- Se4O9 (space group R-3): OFR2 directionally averaged hole effective mass (harmonic mean) 4.538 m₀
- ZrTeS$_4$ (space group P2/m): LDA directionally averaged hole effective mass (harmonic mean) 0.197 m₀, isotropic shear modulus μ (Hill approximation) 27.35 GPa, VRH Young's modulus 67.26 GPa, VRH Poisson's ratio 0.230
- NaAu$_2$AlF$_6$ (space group R-3): HSE06 (remark: doubtful) directionally averaged hole effective mass (harmonic mean) 4.415 m₀
- Sc2O2Se (space group P-3m1): AM05+U directionally averaged hole effective mass (harmonic mean) 0.451 m₀
- Cs$_2$KInBr$_4$ (space group P2/m): LDA directionally averaged hole effective mass (harmonic mean) 1.172 m₀
- Sr$_2$SiF$_8$ (space group C2/m): r²SCAN+D4 (remark: doubtful) directionally averaged hole effective mass (harmonic mean) 2.699 m₀
- Cs2SrZnI2Br4 (space group I4/mmm): r2SCAN directionally averaged hole effective mass (harmonic mean) 1.176 m₀
- KRbAsOF$_5$ (space group Imm2): AM05 (remark: doubtful) directionally averaged hole effective mass (harmonic mean) 4.121 m₀
- BaLaZnNbO$_6$ (space group P1): HSE06 (remark: doubtful) directionally averaged hole effective mass (harmonic mean) 0.974 m₀
- MgCd2SbClI2 (space group Pm): r2SCAN directionally averaged hole effective mass (harmonic mean) 0.326 m₀
- MgIn$_2$GeO$_6$ (space group R3): r²SCAN+D3(BJ)-ATM directionally averaged hole effective mass (harmonic mean) 1.958 m₀
- RaIn2H6 (space group R3m): N12 directionally averaged hole effective mass (harmonic mean) 1.191 m₀